Simulation summary

When Na substituting for Li in LiInW2O8 in C2/c (1 in 4) is calculated with HISS+SOC, the calculated widest band gap in the vicinity of the Fermi level is 5.399 eV and the calculated occupied-unoccupied gap is 5.399 eV.
When Na2Li2HfO4 in C2/m is calculated with HSE06, the calculated widest band gap in the vicinity of the Fermi level is 4.921 eV and the calculated occupied-unoccupied gap is 4.921 eV.